Calculated properties

| crystal | case | functional | remark | orders of magnitude by which uptake on Ru(0001) is faster than on SiOCH at 150 °C | orders of magnitude by which uptake on Ru(0001) is faster than on SiOCH at 250 °C | orders of magnitude by which uptake on Ru(0001) is faster than on SiOCH at 350 °C |
|---|---|---|---|---|---|---|
| Ru(0001) (bare) versus SiOCH, represented by methylated amorphous SiO2 with 2.8 Si–CH3 and 1.4 OH per nm² | initial uptake of (2,4-dimethylpentadienyl)(ethylcyclopentadienyl)ruthenium after the inhibitor (dimethylamino)trimethylsilane (100 Pa; a full layer wherever it stays), at 10 Pa precursor | transition-state theory on optB88-vdW//r2SCAN+rVV10 (no better than guessing on published processes) | r2SCAN+rVV10 missed its lab check on sticking probabilities; first steps on ideal surfaces, not a film's selectivity; one patch of a glass that a learned potential made; the slab may have a lower form; this approach missed its lab check on selectivity; uptake on Ru(0001) may be too high; uptake on SiOCH is rough | 8.6 | 6.2 | 4.9 |